Simulation summary

When O-site F (F(O)) (site 2 of 3) in kagome-staircase nickel orthovanadate (1 of 16 replaced) is calculated with r2SCAN+rVV10 (remark: doubtful: the run may have ended in a false, metastable or unconverged electronic or spin state), the net spin moment of the cell is 13 μB. We ran r²SCAN on Sc-site Re (Re(Sc)) in wolframite-type scandium orthotantalate (1 of 4 replaced) and found that its net spin moment of the cell is 2 μB. When Ga substituting for Hg in Hg2ZnS3 [C2] (12.5% Ga) is calculated with r2SCAN+D3(BJ), the net spin moment of the cell is 0.971 μB and the largest spin moment on one atom is 0.172 μB. We ran r²SCAN on a neutral vacant Ni site (Va(Ni)) (next to 4 Co, 2 Cu and 6 Ni) in Co5Ni3Cu2 [Pm, no. 6] (simulation box of 40 atoms) (remark: doubtful) and found that its net spin moment of the cell is 45.03 μB. We ran r2SCAN+rVV10 on Si-site Bi (Bi(Si)) in wurtzite-stannite MgCu2SiSe4 (1 of 4 replaced) and found that its net spin moment of the cell is 0.950 μB and its largest spin moment on one atom is 0.110 μB. When Au-site Fe (Fe(Au)) in NbAu2 [P6/mmm, no. 191] (1 of 18 replaced) is calculated with GGA-PBEsol (remark: doubtful), the net spin moment of the cell is 1.061 μB. When Cd-site Bi (Bi(Cd)) in RbCdZrF7 [Cmcm, no. 63] (1 of 4 replaced) is calculated with AK13, the net spin moment of the cell is 1 μB and the largest spin moment on one atom is 0.532 μB. We ran rVV10 on S-site Cl (Cl(S)) (site 2 of 3) in phosphorus(V) sulfide [C2/c, no. 15] (1 of 40 replaced) and found that its net spin moment of the cell is 1 μB and its largest spin moment on one atom is 0.146 μB. When Cu-site Ni (Ni(Cu)) in SrCu2O4 [I4_1/a, no. 88] (1 of 8 replaced) is calculated with GGA-PBEsol, the net spin moment of the cell is 1 μB and the largest spin moment on one atom is 0.599 μB. We ran GGA-PBEsol on P-site Si (Si(P)) (site 2 of 2) in Ga4P3Sb [I-42m, no. 121] (1 of 12 replaced) (remark: doubtful) and found that its net spin moment of the cell is 0.258 μB and its largest spin moment on one atom is 0.051 μB. We ran r²SCAN on Cl-site Se (Se(Cl)) in ZnN4H8Cl2 [C2/m, no. 12] (1 of 6 replaced) and found that its net spin moment of the cell is 1 μB and its largest spin moment on one atom is 0.585 μB. When Cu substituting for Ca (site 2 of 2) in two-layer pseudowollastonite (CaSiO3) [C2/c] (1 in 6) is calculated with N12, the net spin moment of the cell is 1 μB and the largest spin moment on one atom is 0.596 μB. When a neutral vacant Cl site (Va(Cl)) in Cs2PbCl2At2 [I4/mmm, no. 139] (simulation box of 35 atoms) is calculated with r²SCAN, the net spin moment of the cell is 1 μB and the largest spin moment on one atom is 0.144 μB. We ran AM05 on Ca-site Zr (Zr(Ca)) in cubic inverse perovskite Ca3GeO (1 of 21 replaced) (remark: doubtful: the moment doesn't fit the electron count, so bands are partly filled on this k-mesh) and found that its net spin moment of the cell is 1.852 μB and its largest spin moment on one atom is 1.010 μB. We ran LAK on Fe substituting for Si in tetragonal SiS2 [I-42d] (25% Fe) (remark: doubtful: it relaxed to a cell whose proportions differ from the given one's by over 8%) and found that its net spin moment of the cell is 4 μB and its largest spin moment on one atom is 3.508 μB. When a neutral Mg-on-Al antisite (Mg(Al)) in Mg2CrAl3S8 [R-3m, no. 166] (simulation box of 28 atoms) is calculated with TM, the net spin moment of the cell is 5 μB and the largest spin moment on one atom is 2.717 μB. We ran optB88-vdW on Se-site Sn (Sn(Se)) (site 1 of 2) in epsilon-indium(II) selenide [P-6m2, no. 187] (1 of 16 replaced) (remark: doubtful: the moment doesn't fit the electron count, so bands are partly filled on this k-mesh) and found that its net spin moment of the cell is 1.74 μB and its largest spin moment on one atom is 0.353 μB. When a neutral Cu interstitial in Fe2P2O7 [P21/c] (44-atom cell) is calculated with r2SCAN+rVV10, the net spin moment of the cell is 31 μB and the largest spin moment on one atom is 3.552 μB. We ran r2SCAN+rVV10 on C-site B (B(C)) in rubidium cyanamide [C2/m, no. 12] (1 of 7 replaced) and found that its net spin moment of the cell is 1 μB and its largest spin moment on one atom is 0.278 μB. When Al-site Cu (Cu(Al)) (13-fold site) in Fe3Al2Si3 [P-1, no. 2] (1 of 8 replaced) is calculated with GGA-PBEsol (remark: doubtful: the moment doesn't fit the electron count, so bands are partly filled on this k-mesh), the net spin moment of the cell is 0.724 μB and the largest spin moment on one atom is 0.236 μB. We ran optB88-vdW on W-site Ag (Ag(W)) in Ba2WO5 [Pnma, no. 62] (1 of 4 replaced) and found that its net spin moment of the cell is 1 μB and its largest spin moment on one atom is 0.270 μB. We ran r²SCAN on a neutral interstitial H atom (H(i)) in Li2TiN2 [P-3m1, no. 164] (simulation box of 45 atoms) and found that its net spin moment of the cell is 1 μB and its largest spin moment on one atom is 0.376 μB. When Zn-site Cr (Cr(Zn)) in 2H-zinc monosulfide (12.5% Cr substitution) is calculated with optB88-vdW, the net spin moment of the cell is 4 μB and the largest spin moment on one atom is 3.752 μB. We ran N12 on Ga-site Ta (Ta(Ga)) in α-gallium sesquioxide [R-3c, no. 167] (1 of 16 replaced) (remark: doubtful: the moment doesn't fit the electron count, so bands are partly filled on this k-mesh) and found that its net spin moment of the cell is 1.481 μB and its largest spin moment on one atom is 0.929 μB.